DFT results

When the (010) face of ZrHfCo4Si4 (C2/m, no. 12) (3.7 Å film) is calculated with PW91, the electron work function is 4.61 eV. When InGa3Te4 (P3m1) is calculated with PBE+D3(BJ), the computed largest spacing between adjacent energy levels near the Fermi level is 0.225 eV and the computed energy of the lowest unoccupied state relative to the highest occupied state is 0.225 eV. We ran SevenNet-l3i5 (machine-learned potential) on NbTiN2 (P3m1, no. 156) (remark: without LO-TO splitting) and found that its ω_max(Γ) is 526 cm⁻¹. We ran TPSS on the point defect Ge_Bi in In2Al2P3Bi (Pm, no. 6) (1 in 4) (remark: doubtful) and found that its total magnetic moment per cell is 0.259 μB and its maximum atom-resolved spin moment is 0.030 μB. We ran revPBE on the (111) face of ScMg3 (Pm-3m, no. 221) (7.8 Å film) and found that its DOS within ~0.2 eV of EF is 0.971 states/eV per atom. When the (11-20) surface of NaYS2 (R-3m) (9.8 Å film) is calculated with HSE06@PBE, the ionisation energy is 5.39 eV. We ran PBEsol+D3(BJ)+SOC on the (11-20) surface of LiGeSi (R3m) (9.7 Å film) and found that its electron work function is 4.31 eV. We ran LDA on the neutral point defect K_Lu in potassium lutetium tetrafluoride (R-3m, no. 166) (24-atom cell, from the pure elements) (remark: doubtful: it includes the strain energy of another functional's geometry) and found that its E_f is 11.94 eV. We ran PBEsol on the (111) face of alpha-elemental tantalum (7.6 Å film) and found that its electron work function is 3.83 eV. When the (111) surface of Ta (Im-3m) is measured, the work function is 4 eV (bcc, single crystal, (111) face, thermionic emission). When AuSc2NaO4 (P-1, no. 2) is calculated with PBE, the mean atomic volume is 14.3 Å³/atom. We ran SCAN on the (11-20) face of AlGa2As3 (P3m1, no. 156) (8.1 Å film) (remark: doubtful: it includes the strain energy of another functional's geometry) and found that its surface formation energy is 0.75 J/m^2. When the (11-20) face of GeSi3C3Sn (P3m1, no. 156) (8.3 Å film) is calculated with PBE (remark: doubtful: it includes the strain energy of another functional's geometry), the surface formation energy is 0.74 J/m^2. When a sheet of Sn4MgCd3O8 is calculated with r2SCAN (remark: doubtful: it includes the strain energy of another functional's geometry), the E_f is -1.22 eV/atom. We ran vdW-DF on a neutral H interstitial in Ta2TiC3 (Immm) (30-atom cell, from the pure elements) (remark: doubtful: it includes the strain energy of another functional's geometry) and found that its E_f is 2.16 eV. When epsilon-FeSi-type nickel monosilicide is calculated with LDA, the DOS within ~0.2 eV of EF is 0.326 states/eV per atom. When the point defect In_Ge (4-fold site) in γ-trigermanium tetranitride (1 in 12) is calculated with PBE, the cell length a is 8.409 Å, the average of the 4 shortest interatomic distances from the doping site is 2.093 Å and the per-atom volume change ΔV/V0 is 3.561 %. When a (100) surface slab of Al3Li (about 10 Å thick, with Mg for the outermost Al) is calculated with PW91, the DOS within ~0.2 eV of EF is 0.417 states/eV per atom. We ran r2SCAN on a neutral Ge vacancy (site 6 of 7) in Ge7Sn (Pmn21) (32-atom cell, Ge-rich) and found that its E_f is 2.34 eV. When Ti2HfSrBa2O9 (Cmmm, no. 65) is calculated with r2SCAN, the average distance between Hf and its 6 nearest neighbours is 2.055 Å. We ran PBE on K2MgMnF6 (C2/m) and found that its total magnetic moment per atom is 0.50 μ_B/atom. When the neutral point defect Ir_La in IrLaSi3 (I4mm, no. 107) (25-atom cell) is calculated with optB88-vdW, the DOS within ~0.4 eV of EF is 0.317 states/eV per atom. When the (100) face of Al2NiPt (Pmn21, no. 31) (8.3 Å film) is calculated with PBE, the DOS within ~0.2 eV of EF is 0.449 states/eV per atom. We ran PW91 on the (001) face of FeSi-type osmium monosilicide (P213, no. 198) (7.2 Å film) (remark: doubtful: it includes the strain energy of another functional's geometry) and found that its surface formation energy is 2.48 J/m^2. We ran vdW-DF-cx on the neutral point defect W_Al (site 5 of 5) in ordered W0.5Mo0.5Al5 (P312, no. 149) (36-atom cell) and found that its DOS within ~0.4 eV of EF is 0.263 states/eV per atom.